DFT results

## an As dangling bond (backed by two Ga and one In) with S in place of the As near the interface of Al2O3 on In0.5Ga0.5As(110), 0.6 Å into the In0.5Ga0.5As from interface 1, the upper (110) face of In0.5Ga0.5As against Al2O3
HISS results
remark: one site in one model; the defect moves or rebonds away from this site; not checked against measurements
passivation reaction energy (negative if exothermic) exchanging atoms with orthorhombic S8 and grey As (Fermi level at mid-gap of In0.5Ga0.5As): -0.71 eV